First-principles data

Within r2SCAN, the neutral nitrogen vacancy (VN) (site 3 of 7) in Ga6AlN7 in Cm, no. 8 (28-atom host supercell) is found to have a mean outward displacement of first-shell atoms from the defect site of -0.047 angstrom and a max. displacement of host atoms of 0.072 angstrom.
a TaRuRhGe(100) slab in I-4m2, no. 119 (8.0 Å slab) was studied in HSE12s+SOC (remark: doubtful: it includes the strain energy of another functional's geometry), where its surface energy σ equals 2.75 J m⁻².
Within HSE06, a neutral Al vacancy in NbVAl2 in P4/mmm (32-atom cell) is found to have a near-Fermi-level density of states (DOS, window half-width ≈ 0.4 eV) of 0.490 states/eV per atom.
Within PET-MAD-S 1.6 (machine-learned potential), a neutral He interstitial in Hf4SiN3 in P63/mmc (64-atom cell, from the pure elements) is found to have a defect formation energy of 2.43 eV.
Within mBEEF, a (10-10) film of Sc3Ir2In3 (about 13 Å thick (on the ordered crystal's own axes), with Hf for the outermost Sc) is found to have a theoretical band gap of 0.00 eV.
CsHSe in R3m was studied in PET-OMat-S (machine-learned potential), where its lowest zone-centre optic mode frequency (negative when imaginary) equals 48.86 cm-1.
A substitutional arsenic impurity at the tellurium site (AsTe) in LuAgTe2 in P-3m1, no. 164 (1 of 18 replaced) was studied in r²SCAN+D3(BJ)-ATM, where its substitution energy E_sub equals 1.03 eV.
Within LDA, a Co5Ni(10-10) slab in P-62m, no. 189 (14.8 Å slab) is found to have a near-Fermi-level density of states (DOS, window half-width ≈ 0.2 eV) of 1.051 states/eV per atom, an electron spin polarization in an energy window around E_F of -74.00 % and a largest atomic spin magnetic moment of 1.849 Bohr magnetons.